Relaxed structures from a DFT study of these cases:
- bis(ethylbenzene)molybdenum adsorbed on a full inhibitor layer of butanethiol (bound by BuSH → C4H9S* + ½ H2; 6.1 per nm²) on bare W(110)
- the reaction Mo(PhEt)2 → C16H19Mo* + H* (by C-H scission; Mo(PhEt)2 = bis(ethylbenzene)molybdenum) at a full inhibitor layer of butanethiol (bound by BuSH → C4H9S* + ½ H2; 6.1 per nm²) on bare W(110)
- the reaction [C4H9S]* + Mo(PhEt)2 → [C4H9S]Mo(PhEt)* + PhEt (Mo(PhEt)2 = bis(ethylbenzene)molybdenum) at a full inhibitor layer of butanethiol (bound by BuSH → C4H9S* + ½ H2; 6.1 per nm²) on bare W(110)
- bis(ethylbenzene)molybdenum adsorbed on a full inhibitor layer of butanethiol (bound by BuSH → C4H9S* + ½ H2; 6.1 per nm²), less one molecule per cell, on bare W(110)
- the reaction Mo(PhEt)2 → C16H19Mo* + H* (by C-H scission; Mo(PhEt)2 = bis(ethylbenzene)molybdenum) at a full inhibitor layer of butanethiol (bound by BuSH → C4H9S* + ½ H2; 6.1 per nm²), less one molecule per cell, on bare W(110)
- the reaction [C4H9S]* + Mo(PhEt)2 → [C4H9S]Mo(PhEt)* + PhEt (Mo(PhEt)2 = bis(ethylbenzene)molybdenum) at a full inhibitor layer of butanethiol (bound by BuSH → C4H9S* + ½ H2; 6.1 per nm²), less one molecule per cell, on bare W(110)

They can include metastable forms and reference structures, such as a clean host or a free molecule. Learned potentials proposed many of the starting structures, and made any amorphous part.

A slab (C52H101MoS9W84), relaxed in r2SCAN+rVV10 with the first 42 atoms held:
247
Lattice="12.9382 0 0 -5.9863 11.47 0 0 0 35" pbc="T T F"
W 3.862 0.273 6
W 11.586 0.819 6
W 6.373 1.365 6
W 1.159 1.912 6
W 8.883 2.458 6
W 3.669 3.004 6
W -1.545 3.55 6
W 6.179 4.096 6
W 0.965 4.643 6
W 8.69 5.189 6
W 3.476 5.735 6
W -1.738 6.281 6
W 5.986 6.827 6
W 0.772 7.374 6
W 8.497 7.92 6
W 3.283 8.466 6
W -1.931 9.012 6
W 5.793 9.558 6
W 0.579 10.104 6
W -4.635 10.651 6
W 3.09 11.197 6
W 0 0 8.235
W 7.724 0.546 8.235
W 2.51 1.092 8.235
W 10.235 1.639 8.235
W 5.021 2.185 8.235
W -0.193 2.731 8.235
W 7.531 3.277 8.235
W 2.317 3.823 8.235
W 10.042 4.37 8.235
W 4.828 4.916 8.235
W -0.386 5.462 8.235
W 7.338 6.008 8.235
W 2.124 6.554 8.235
W -3.09 7.101 8.235
W 4.635 7.647 8.235
W -0.579 8.193 8.235
W 7.145 8.739 8.235
W 1.931 9.285 8.235
W -3.283 9.832 8.235
W 4.441 10.378 8.235
W -0.772 10.924 8.235
W 3.858 0.275 10.45
W 8.878 2.466 10.449
W 3.686 2.996 10.441
W -4.624 10.651 10.448
W 11.588 0.82 10.486
W 6.383 1.353 10.453
W 1.163 1.911 10.493
W -1.544 3.558 10.5
W 6.171 4.102 10.457
W 0.972 4.639 10.491
W 8.691 5.186 10.458
W 3.472 5.74 10.502
W -1.751 6.288 10.453
W 5.988 6.83 10.477
W 0.751 7.362 10.484
W 8.489 7.92 10.456
W 3.275 8.448 10.474
W -1.926 9.012 10.454
W 5.793 9.562 10.495
W 0.577 10.097 10.465
W 3.102 11.205 10.49
W 7.714 0.55 12.619
W 2.52 1.1 12.621
W 5.02 2.169 12.639
W -0.203 2.711 12.615
W 7.524 3.265 12.628
W 10.036 4.367 12.629
W 4.852 4.899 12.625
W -3.099 7.098 12.625
W -0.594 8.206 12.637
W 7.157 8.743 12.616
W -3.279 9.824 12.636
W 4.389 10.287 12.627
W -0.789 10.927 12.644
W 2.354 3.782 12.723
W 7.337 5.996 12.659
W 2.117 6.601 12.677
W 1.885 9.288 12.666
W 10.201 1.638 12.766
W -0.434 5.484 12.777
W 4.633 7.61 12.799
W -5.961 11.435 12.762
S 11.236 0.219 14.428
S 0.689 4.118 14.43
S 9.043 3.063 14.526
S -1.562 6.883 14.525
S 6.593 7.36 14.546
S 0.792 10.631 14.486
S -4.143 11.113 14.524
S 4.267 3.441 14.566
S 3.331 6.787 14.756
H 3.682 0.638 15.734
H 6.92 1.238 15.723
H 6.3 4.024 15.723
H 2.437 8.862 15.697
H 8.962 5.113 15.789
H 8.52 8.06 15.818
H -1.423 8.901 15.838
H 10.556 4.348 15.931
H 0.079 7.961 15.948
C 7.27 0.227 15.955
H 8.364 0.227 15.966
C 2.617 0.559 15.973
H 2.19 1.566 15.963
C 5.248 4.151 15.995
C 9.478 4.168 15.983
H 5.011 5.217 16.014
C -1.012 7.901 16.005
C 3.19 8.138 16.018
C 7.445 8.154 16.006
H 4.162 8.64 16.006
H 7.186 9.216 15.975
H -0.226 0.92 16.138
C 11.63 0.786 16.15
H 11.158 1.767 16.221
C 1.085 4.644 16.168
H 2.175 4.614 16.219
H 0.768 5.686 16.208
H 0.733 2.761 17.146
H -0.658 3.826 17.127
H 5.67 10.349 17.149
H 7.978 3.304 17.248
C 0.432 3.809 17.242
H -3.148 10.306 17.235
C 0.691 11.147 17.237
H -0.404 11.206 17.189
H 4.121 11.166 17.215
H 5.233 2.43 17.286
C 4.866 3.463 17.291
C 9.052 3.517 17.284
H 7.27 6.424 17.264
H -2.595 7.185 17.265
C -1.502 7.271 17.294
H 5.9 7.508 17.347
C 6.996 7.486 17.29
H 0.929 10.08 17.32
C -3.639 11.288 17.268
C 5.202 11.333 17.265
H 9.542 2.541 17.39
H 3.773 3.39 17.359
H -1.125 6.244 17.368
H 1.842 7.244 17.448
C 2.896 7.541 17.386
H -4.712 11.079 17.355
H 3.474 6.616 17.511
H 3.882 0.795 18.423
H 6.919 1.469 18.407
H 8.827 5.325 18.432
H 2.683 9.429 18.406
C 7.184 0.409 18.478
H 8.28 0.381 18.488
C 2.809 0.59 18.501
H 2.322 1.573 18.514
C 5.383 4.202 18.523
H 6.468 4.328 18.45
C 9.372 4.377 18.503
H 10.433 4.65 18.48
H 4.969 5.218 18.525
C -1.077 8.057 18.532
C 7.578 8.147 18.536
H 8.673 8.124 18.485
H 0.014 8.163 18.532
C 3.233 8.49 18.528
H 4.293 8.757 18.458
H -1.471 9.078 18.464
H 7.308 9.21 18.535
C 11.571 0.478 18.61
H -0.283 0.633 18.626
C 0.803 4.323 18.632
H 11.132 1.479 18.674
H 0.565 5.392 18.695
H 1.89 4.252 18.768
H -0.999 3.576 19.563
C 0.08 3.567 19.736
H 0.392 2.52 19.769
C 5.022 3.497 19.823
C 9.048 3.688 19.823
C -1.528 7.41 19.836
C 7.1 7.497 19.828
H 5.612 10.136 19.814
H -2.987 10.343 19.821
C 5.168 11.134 19.827
C -3.47 11.325 19.804
H -0.435 11.327 19.803
C 0.658 11.294 19.777
H 5.482 2.506 19.877
H 9.604 2.751 19.928
H 3.941 3.357 19.9
H 7.985 3.443 19.895
H -1.099 6.41 19.949
H 7.386 6.442 19.871
H -2.616 7.303 19.872
H 6.01 7.54 19.907
C 2.949 7.893 19.899
H 0.955 10.247 19.889
H 4.083 11.01 19.87
H -4.544 11.16 19.933
H 3.512 6.967 20.046
H 1.887 7.652 20.015
H 7.015 0.372 20.648
H 11.472 0.157 20.749
H 2.876 0.417 20.669
H 0.26 3.999 20.721
H 5.34 4.065 20.7
H 9.302 4.321 20.677
H -1.222 8.003 20.702
H 7.518 7.993 20.707
H 3.224 8.581 20.703
H 1.996 5.332 21.059
H 2.161 2.873 21.516
H -1.285 2.525 21.724
C 2.33 4.98 22.027
H 4.579 1.437 22.203
H -1.471 4.944 22.185
C 2.427 3.59 22.286
H 9.772 1.041 22.427
C 11.538 2.262 22.778
H 9.416 2.72 22.848
H 2.578 6.974 22.841
H 12.189 1.402 22.964
C 2.664 5.912 23.035
C 10.082 1.879 23.054
H 2.295 1.09 23.226
C -1.099 4.754 23.188
C 4.454 1.194 23.261
H 4.59 0.118 23.382
C 2.874 3.114 23.545
C -0.954 3.415 23.633
H -0.864 6.86 23.671
C 3.076 1.641 23.759
H 5.248 1.704 23.811
Mo 1.068 4.501 23.868
C -0.757 5.843 24.03
H 9.945 1.593 24.099
C 3.08 5.452 24.308
C 3.193 4.058 24.554
H 2.966 1.405 24.82
C -0.449 3.184 24.939
H 3.313 6.161 25.093
H -0.318 2.164 25.286
C -0.279 5.599 25.34
H 3.52 3.707 25.527
C -0.119 4.268 25.793
H -0.008 6.427 25.984
H 0.269 4.076 26.786

A slab (C52H101MoS9W84), relaxed in r2SCAN+rVV10 with the first 42 atoms held:
247
Lattice="12.9382 0 0 -5.9863 11.47 0 0 0 35" pbc="T T F"
W 3.862 0.273 6
W 11.586 0.819 6
W 6.373 1.365 6
W 1.159 1.912 6
W 8.883 2.458 6
W 3.669 3.004 6
W -1.545 3.55 6
W 6.179 4.096 6
W 0.965 4.643 6
W 8.69 5.189 6
W 3.476 5.735 6
W -1.738 6.281 6
W 5.986 6.827 6
W 0.772 7.374 6
W 8.497 7.92 6
W 3.283 8.466 6
W -1.931 9.012 6
W 5.793 9.558 6
W 0.579 10.104 6
W -4.635 10.651 6
W 3.09 11.197 6
W 0 0 8.235
W 7.724 0.546 8.235
W 2.51 1.092 8.235
W 10.235 1.639 8.235
W 5.021 2.185 8.235
W -0.193 2.731 8.235
W 7.531 3.277 8.235
W 2.317 3.823 8.235
W 10.042 4.37 8.235
W 4.828 4.916 8.235
W -0.386 5.462 8.235
W 7.338 6.008 8.235
W 2.124 6.554 8.235
W -3.09 7.101 8.235
W 4.635 7.647 8.235
W -0.579 8.193 8.235
W 7.145 8.739 8.235
W 1.931 9.285 8.235
W -3.283 9.832 8.235
W 4.441 10.378 8.235
W -0.772 10.924 8.235
W 3.859 0.274 10.448
W 6.379 1.354 10.447
W 8.873 2.467 10.443
W -4.624 10.647 10.448
W 11.583 0.826 10.49
W 1.159 1.891 10.479
W 3.665 3.001 10.462
W -1.535 3.551 10.504
W 6.163 4.1 10.455
W 0.962 4.63 10.48
W 8.694 5.183 10.461
W 3.471 5.755 10.49
W -1.739 6.281 10.481
W 5.987 6.834 10.478
W 0.758 7.361 10.476
W 8.492 7.915 10.458
W 3.277 8.456 10.475
W -1.928 9.006 10.451
W 5.792 9.564 10.495
W 0.583 10.098 10.463
W 3.102 11.205 10.486
W 7.721 0.554 12.616
W 2.52 1.095 12.632
W 5.02 2.166 12.643
W 7.521 3.256 12.635
W 2.342 3.798 12.645
W 10.015 4.371 12.63
W 4.849 4.893 12.62
W -3.096 7.091 12.65
W -0.58 8.209 12.615
W 7.153 8.74 12.618
W -3.279 9.821 12.621
W 4.398 10.301 12.639
W -0.787 10.927 12.641
W 10.197 1.642 12.726
W -0.142 2.751 12.68
W 7.328 5.993 12.655
W 2.091 6.559 12.665
W 1.894 9.295 12.663
W -0.402 5.45 12.806
W 4.628 7.62 12.803
W -5.957 11.443 12.754
S 11.24 0.273 14.425
S 4.126 3.428 14.508
S -1.514 7.011 14.518
S 6.556 7.348 14.526
S 0.792 10.662 14.48
S -4.183 11.084 14.499
S 9.005 3.153 14.557
S 3.299 6.801 14.745
S -0.513 3.896 14.77
H 6.822 1.275 15.699
H 1.749 4.072 15.701
H 2.412 8.896 15.662
H 3.571 0.651 15.767
H 6.086 3.97 15.777
H 8.51 5.147 15.811
H -1.508 9.024 15.846
C 7.206 0.281 15.948
H 8.404 8.038 15.902
H 8.298 0.326 15.979
C 2.505 0.523 15.978
H 2.031 1.508 15.994
C 5.024 4.09 16.013
C 9.187 4.313 16.019
C 0.755 4.381 16.032
H 10.218 4.671 15.993
H 0.74 5.474 16.042
C -1.064 8.037 16.01
H 0.025 8.137 15.981
C 7.321 8.127 16.037
C 3.139 8.155 16.002
H 4.12 8.638 16.028
H 7.056 9.187 16.003
H 4.783 5.155 16.054
C 11.599 0.818 16.167
H -0.255 0.934 16.185
H 11.15 1.811 16.223
H -3.264 10.201 17.136
H 5.582 10.386 17.185
C -3.748 11.183 17.229
H -0.47 11.201 17.154
C 0.625 11.187 17.223
H 4.04 11.22 17.182
H 4.973 2.337 17.263
H 3.507 3.295 17.309
H 7.813 3.301 17.327
C 4.601 3.369 17.277
C 8.871 3.586 17.311
H -1.161 6.344 17.326
H 7.078 6.38 17.265
H -2.642 7.274 17.254
C -1.55 7.369 17.281
C 6.815 7.445 17.294
C 2.781 7.541 17.346
H 5.719 7.481 17.313
H 0.905 10.132 17.32
H -4.822 10.976 17.309
C 5.121 11.377 17.27
H 9.432 2.644 17.35
H 0.652 2.752 17.448
C 0.382 3.814 17.395
H 1.723 7.258 17.351
H -0.71 3.848 17.519
H 3.335 6.602 17.472
H 3.78 0.6 18.446
H 6.742 1.524 18.386
H 2.114 4.609 18.415
H 2.559 9.403 18.416
C 2.706 0.399 18.506
C 7.067 0.481 18.463
H 8.163 0.518 18.479
C 5.09 4.089 18.532
H 6.178 4.208 18.482
C 9.211 4.417 18.547
H 10.277 4.669 18.523
H 4.683 5.107 18.537
H 8.68 5.374 18.501
H 0.688 5.609 18.53
C -1.123 8.132 18.531
H 8.464 8.05 18.54
H -0.032 8.231 18.534
C 3.089 8.451 18.528
H 4.154 8.705 18.505
H -1.51 9.156 18.479
C 11.434 0.527 18.632
H 2.224 1.381 18.585
C 1.028 4.568 18.555
C 7.368 8.086 18.563
H 7.109 9.151 18.564
H 12.52 0.664 18.711
H 11.009 1.537 18.668
H -3.082 10.071 19.706
C -3.597 11.035 19.737
C 4.708 3.374 19.823
C 6.85 7.433 19.838
C -1.58 7.463 19.821
H -4.669 10.823 19.787
H 3.862 11.029 19.756
C 4.941 11.187 19.818
H -0.523 11.299 19.779
C 0.57 11.345 19.764
H 5.133 2.368 19.855
H 9.423 2.754 19.928
H 3.623 3.274 19.913
H 7.814 3.47 19.919
C 8.881 3.701 19.851
C 0.701 3.953 19.908
H 7.112 6.372 19.876
H -1.164 6.455 19.907
H -2.67 7.371 19.857
H 5.76 7.503 19.899
H 1.672 7.612 19.948
C 2.743 7.819 19.87
H 5.414 10.201 19.859
H 0.94 10.324 19.9
H 1.111 2.943 19.987
H 3.267 6.867 20
H -0.381 3.879 20.057
H 6.877 0.463 20.628
H 2.667 0.071 20.664
H 5.069 3.915 20.702
H 9.146 4.308 20.719
H 1.116 4.541 20.73
H 7.265 7.911 20.729
H -1.265 8.031 20.7
H 3.018 8.47 20.704
H 11.141 0.222 20.761
H 0.602 1.188 21.163
H -1.715 10.272 21.817
H 4.246 1.246 21.894
H -5.191 10.292 21.95
C 0.427 0.949 22.205
H 0.293 8.997 22.563
C -5.454 11.078 22.651
H 0.028 3.002 22.777
H 0.576 10.728 22.776
C 3.988 1.19 22.947
C -1.519 10.161 22.886
C 0.094 1.975 23.117
H 3.612 3.322 23.127
H 5.704 8.633 23.122
C -0.03 9.885 23.111
H -2.109 9.307 23.231
C 3.635 2.371 23.647
C -1.971 11.402 23.604
Mo 1.938 0.877 23.915
H 8.087 8.787 23.904
C 7.255 10.743 24.01
C 5.954 8.605 24.185
H 0.18 9.725 24.171
C 7.29 9.306 24.445
C -0.119 1.659 24.48
H 5.991 7.56 24.497
H 5.144 9.095 24.728
C -0.02 0.313 24.919
C 3.322 2.306 25.027
C -2.31 11.349 24.982
H -0.352 2.444 25.19
H 7.54 9.253 25.508
H -2.305 10.392 25.493
H 3.051 3.206 25.566
C 3.337 1.058 25.693
H 12.76 0.073 25.966
H 3.083 1.003 26.745

A slab (C36H81S9W84), relaxed in r2SCAN+rVV10 with the first 42 atoms held:
210
Lattice="12.9382 0 0 -5.9863 11.47 0 0 0 27.5" pbc="T T F"
W 3.862 0.273 6
W 11.586 0.819 6
W 6.373 1.365 6
W 1.159 1.912 6
W 8.883 2.458 6
W 3.669 3.004 6
W -1.545 3.55 6
W 6.179 4.096 6
W 0.965 4.643 6
W 8.69 5.189 6
W 3.476 5.735 6
W -1.738 6.281 6
W 5.986 6.827 6
W 0.772 7.374 6
W 8.497 7.92 6
W 3.283 8.466 6
W -1.931 9.012 6
W 5.793 9.558 6
W 0.579 10.104 6
W -4.635 10.651 6
W 3.09 11.197 6
W 0 0 8.235
W 7.724 0.546 8.235
W 2.51 1.092 8.235
W 10.235 1.639 8.235
W 5.021 2.185 8.235
W -0.193 2.731 8.235
W 7.531 3.277 8.235
W 2.317 3.823 8.235
W 10.042 4.37 8.235
W 4.828 4.916 8.235
W -0.386 5.462 8.235
W 7.338 6.008 8.235
W 2.124 6.554 8.235
W -3.09 7.101 8.235
W 4.635 7.647 8.235
W -0.579 8.193 8.235
W 7.145 8.739 8.235
W 1.931 9.285 8.235
W -3.283 9.832 8.235
W 4.441 10.378 8.235
W -0.772 10.924 8.235
W 3.859 0.274 10.449
W 6.379 1.354 10.446
W 8.873 2.468 10.442
W -4.624 10.647 10.45
W 11.584 0.826 10.491
W 1.16 1.891 10.479
W 3.665 3 10.463
W -1.534 3.552 10.504
W 6.163 4.1 10.454
W 0.962 4.631 10.48
W 8.694 5.183 10.461
W 3.471 5.755 10.489
W -1.739 6.282 10.48
W 5.987 6.833 10.478
W 0.758 7.361 10.475
W 8.492 7.915 10.458
W 3.277 8.456 10.474
W -1.929 9.007 10.452
W 5.792 9.564 10.495
W 0.582 10.099 10.463
W 3.102 11.205 10.485
W 7.721 0.554 12.615
W 2.521 1.093 12.637
W 5.02 2.166 12.643
W 7.521 3.256 12.634
W 2.342 3.798 12.645
W 10.015 4.371 12.629
W 4.849 4.893 12.618
W -3.096 7.092 12.65
W -0.58 8.21 12.615
W 7.153 8.74 12.617
W -3.281 9.823 12.626
W 4.396 10.297 12.636
W -0.787 10.927 12.642
W 10.197 1.643 12.722
W -0.141 2.75 12.678
W 7.328 5.993 12.655
W 2.092 6.56 12.665
W 1.893 9.295 12.663
W -0.401 5.451 12.804
W 4.627 7.619 12.804
W -5.954 11.442 12.757
S 11.234 0.27 14.418
S 4.13 3.428 14.509
S -1.514 7.013 14.519
S 6.557 7.35 14.528
S 0.795 10.665 14.48
S -4.18 11.088 14.512
S 9.004 3.151 14.555
S 3.298 6.797 14.745
S -0.514 3.9 14.763
H 6.826 1.273 15.708
H 1.74 4.056 15.727
H 2.398 8.885 15.667
H 3.571 0.65 15.787
H 6.104 3.964 15.76
H 8.504 5.146 15.807
H -1.52 9.028 15.843
H 8.414 8.056 15.884
C 7.213 0.278 15.951
H 8.305 0.324 15.978
C 2.504 0.531 15.996
H 2.038 1.521 15.995
C 5.045 4.097 16.001
C 9.183 4.314 16.015
C 0.743 4.368 16.046
H 10.214 4.675 15.988
H 4.814 5.164 16.034
C -1.07 8.044 16.008
C 7.332 8.144 16.026
H 0.018 8.15 15.981
C 3.132 8.15 16.003
H 4.109 8.642 16.025
H 7.064 9.203 15.985
C 11.595 0.831 16.15
H 0.732 5.461 16.067
H -0.259 0.954 16.16
H 11.141 1.822 16.2
H -2.644 7.263 17.246
H -3.282 10.231 17.194
H 5.592 10.407 17.185
H -0.459 11.187 17.159
C 0.637 11.176 17.225
H 4.052 11.246 17.206
H 4.987 2.356 17.269
H 9.438 2.647 17.347
H 3.525 3.32 17.304
H 7.815 3.296 17.325
C 4.62 3.39 17.273
C 8.872 3.587 17.308
H -1.147 6.358 17.334
H 7.095 6.404 17.263
C -1.553 7.376 17.28
C 2.787 7.534 17.35
H 5.74 7.508 17.317
C 6.836 7.47 17.29
H 0.919 10.121 17.313
C -3.756 11.218 17.265
C 5.135 11.4 17.269
H 0.576 2.715 17.423
C 0.333 3.784 17.391
H 1.728 7.25 17.366
H -4.832 11.026 17.353
H -0.759 3.841 17.492
H 3.343 6.596 17.47
H 3.798 0.632 18.446
H 6.749 1.502 18.406
H 2.57 9.393 18.429
C 2.717 0.468 18.519
C 7.08 0.46 18.471
H 8.176 0.5 18.483
C 5.108 4.12 18.522
H 6.198 4.227 18.479
C 9.208 4.42 18.541
H 2.059 4.467 18.5
H 10.272 4.682 18.514
H 4.712 5.142 18.51
H 8.669 5.373 18.496
H 8.494 8.068 18.527
C -1.147 8.153 18.528
H -0.057 8.272 18.534
C 3.104 8.442 18.532
H 4.168 8.699 18.501
H -1.553 9.17 18.47
C 11.486 0.569 18.611
H -0.366 0.719 18.648
H 2.27 1.468 18.556
C 0.967 4.486 18.588
H 0.689 5.546 18.566
C 7.399 8.112 18.554
H 7.148 9.179 18.555
H 11.051 1.574 18.652
C 4.705 3.429 19.818
C 8.888 3.703 19.846
C -1.595 7.483 19.82
C 6.881 7.462 19.83
H -3.14 10.185 19.796
H 5.507 10.244 19.838
H 3.968 11.103 19.837
C -3.594 11.18 19.8
C 5.053 11.238 19.826
H -0.503 11.264 19.787
C 0.589 11.305 19.766
H 5.118 2.418 19.876
H 9.436 2.759 19.919
H 3.617 3.341 19.893
H 7.823 3.467 19.919
C 0.533 3.873 19.913
H 7.144 6.402 19.869
H -1.16 6.484 19.914
H -2.682 7.369 19.851
H 5.791 7.53 19.888
C 2.77 7.799 19.872
H 0.954 10.28 19.877
H -4.672 11.044 19.915
H 0.844 2.826 19.987
H -0.557 3.895 20.013
H 3.298 6.848 19.99
H 1.7 7.587 19.954
H 6.905 0.404 20.638
H 2.758 0.24 20.683
H 5.056 3.983 20.692
H 9.155 4.311 20.713
H 7.294 7.943 20.72
H -1.295 8.063 20.696
H 3.048 8.443 20.71
H 11.323 0.274 20.751
H 0.959 4.409 20.764

A slab (C48H92MoS8W84), relaxed in r2SCAN+rVV10 with the first 42 atoms held:
233
Lattice="12.9382 0 0 -5.9863 11.47 0 0 0 32.5" pbc="T T F"
W 3.862 0.273 6
W 11.586 0.819 6
W 6.373 1.365 6
W 1.159 1.912 6
W 8.883 2.458 6
W 3.669 3.004 6
W -1.545 3.55 6
W 6.179 4.096 6
W 0.965 4.643 6
W 8.69 5.189 6
W 3.476 5.735 6
W -1.738 6.281 6
W 5.986 6.827 6
W 0.772 7.374 6
W 8.497 7.92 6
W 3.283 8.466 6
W -1.931 9.012 6
W 5.793 9.558 6
W 0.579 10.104 6
W -4.635 10.651 6
W 3.09 11.197 6
W 0 0 8.235
W 7.724 0.546 8.235
W 2.51 1.092 8.235
W 10.235 1.639 8.235
W 5.021 2.185 8.235
W -0.193 2.731 8.235
W 7.531 3.277 8.235
W 2.317 3.823 8.235
W 10.042 4.37 8.235
W 4.828 4.916 8.235
W -0.386 5.462 8.235
W 7.338 6.008 8.235
W 2.124 6.554 8.235
W -3.09 7.101 8.235
W 4.635 7.647 8.235
W -0.579 8.193 8.235
W 7.145 8.739 8.235
W 1.931 9.285 8.235
W -3.283 9.832 8.235
W 4.441 10.378 8.235
W -0.772 10.924 8.235
W 3.859 0.275 10.454
W 11.585 0.817 10.487
W 6.379 1.354 10.458
W 1.167 1.913 10.495
W 8.878 2.468 10.456
W 3.684 3 10.451
W -1.548 3.558 10.495
W 6.172 4.103 10.458
W 0.958 4.63 10.481
W 8.693 5.187 10.455
W 3.465 5.727 10.497
W -1.749 6.292 10.453
W 5.982 6.825 10.467
W 0.77 7.36 10.498
W 8.484 7.92 10.459
W 3.277 8.457 10.457
W -1.921 9.009 10.459
W 5.799 9.568 10.491
W 0.58 10.099 10.468
W -4.623 10.65 10.455
W 3.096 11.207 10.491
W 7.713 0.547 12.621
W 2.518 1.088 12.622
W 5.022 2.167 12.638
W -0.212 2.7 12.614
W 7.516 3.27 12.634
W 10.033 4.373 12.625
W 4.831 4.926 12.642
W 2.162 6.617 12.618
W -3.106 7.093 12.64
W -0.572 8.2 12.644
W 7.152 8.729 12.619
W -3.282 9.816 12.634
W 4.389 10.29 12.621
W 7.338 5.997 12.657
W 4.63 7.611 12.702
W 1.902 9.265 12.702
W -0.782 10.918 12.655
W 10.203 1.637 12.771
W 2.349 3.795 12.766
W -0.427 5.476 12.768
W -5.971 11.441 12.772
S 11.186 0.155 14.413
S 0.624 4.077 14.416
S 9.049 3.096 14.533
S 4.133 3.447 14.518
S -1.556 6.895 14.52
S 6.367 7.27 14.505
S 0.792 10.662 14.504
S -4.143 11.101 14.534
H 3.736 0.495 15.749
H 6.585 1.25 15.727
H 8.278 8.12 15.689
H 5.927 4.475 15.754
H 8.89 5.155 15.766
H -1.466 8.948 15.777
H 8.204 0.558 15.936
H 2.343 1.579 15.911
H 10.511 4.46 15.926
C 7.21 8.171 15.924
H 6.898 9.217 15.873
C 7.134 0.332 15.957
C 2.663 0.535 15.963
C 9.443 4.233 15.973
C 4.859 4.378 15.976
H 4.41 5.375 15.973
C -1.061 7.954 15.99
H 0.031 8.011 15.986
C 0.802 4.372 16.241
C 11.257 0.284 16.25
H 1.878 4.42 16.418
H 0.365 5.358 16.414
H 12.324 0.326 16.477
H 10.818 1.26 16.466
H 3.527 10.585 16.747
H 0.559 2.315 16.778
H -0.93 3.229 16.765
H 2.268 6.781 16.821
H 5.02 9.68 16.782
C 0.127 3.285 17.046
C 4.583 10.652 17.027
H 4.965 2.588 17.153
H 7.963 3.352 17.247
H 7.192 6.477 17.241
H -2.702 7.208 17.151
H -3.353 10.295 17.25
H -0.37 10.963 17.218
C 4.597 3.616 17.257
C 9.035 3.583 17.28
C -1.621 7.357 17.264
C 6.874 7.528 17.254
C 0.709 11.161 17.257
C -3.693 11.338 17.271
H 9.54 2.615 17.392
H 3.517 3.53 17.426
H -1.199 6.357 17.425
H 5.787 7.512 17.396
H 1.191 10.181 17.365
H -4.785 11.288 17.369
C 2.544 7.255 17.766
H 3.625 7.404 17.754
H 2.08 8.243 17.787
H -4.324 8.302 18.25
H 6.578 1.545 18.341
H 6.331 4.286 18.335
H 3.955 0.662 18.384
H 8.87 5.433 18.36
C 7.533 8.258 18.421
H -1.814 9.202 18.351
H 7.192 9.299 18.426
C 2.868 0.581 18.491
C 7.022 0.552 18.474
H 8.104 0.716 18.515
H 2.496 1.612 18.511
C 5.245 4.277 18.468
C 9.348 4.456 18.49
H 10.425 4.656 18.519
H 4.945 5.331 18.499
C -1.346 8.221 18.49
C 4.725 10.945 18.52
C 0.242 3.492 18.553
H -0.27 8.416 18.563
H 10.28 0.46 18.73
H 1.298 3.564 18.837
H -0.207 4.453 18.829
H 5.79 11.032 18.763
H 2.567 5.418 18.891
H 1.027 6.257 18.929
H 0.02 1.405 19.047
C 2.11 6.409 18.965
H 11.448 2.308 19.051
H 4.528 8.921 19.245
H 3.017 9.813 19.216
C -0.431 2.363 19.31
C 4.086 9.903 19.413
H -2.916 7.344 19.708
H 5.147 2.528 19.752
C 4.879 3.587 19.776
H 7.833 3.637 19.817
C 8.908 3.836 19.809
H 7.56 6.575 19.799
C -1.851 7.577 19.775
C 7.243 7.622 19.774
H -3.06 10.339 19.829
H -0.526 11.271 19.787
C -3.463 11.355 19.801
C 0.559 11.409 19.785
H 1.013 10.429 19.95
H -4.546 11.276 19.933
H 9.415 2.884 19.99
H 3.802 3.653 19.964
H -1.324 6.639 19.975
H 6.175 7.648 19.995
H 4.469 6.191 20.35
C 2.468 7.016 20.295
H -0.359 2.48 20.393
H 4.208 10.143 20.471
H 6.805 0.57 20.639
H 5.384 4.043 20.631
H 9.133 4.497 20.649
H 0.544 7.96 20.597
H 7.759 8.148 20.581
H -1.707 8.227 20.642
H 2.924 0.428 20.661
C 3.756 6.828 20.857
C 1.541 7.828 20.997
H -0.879 4.613 21.192
H 1.35 3.522 21.354
C 4.125 7.465 22.071
C 1.897 8.466 22.213
C 1.526 4.087 22.264
C -0.925 4.762 22.275
H 3.604 3.473 22.429
H -1.443 5.711 22.442
H 10.218 3.551 22.532
Mo 2.271 6.232 22.462
H 5.116 7.31 22.483
C 3.197 8.295 22.744
H 1.174 9.084 22.733
H -1.209 2.661 22.75
C 0.467 4.844 22.833
C -1.705 3.618 22.927
C 2.805 4.054 22.875
H 3.469 8.767 23.68
H -1.766 3.761 24.007
C 0.724 5.593 24.009
C 3.044 4.797 24.053
H -0.073 6.188 24.443
H 4.027 4.788 24.51
C 2.007 5.582 24.615
H 2.192 6.17 25.506
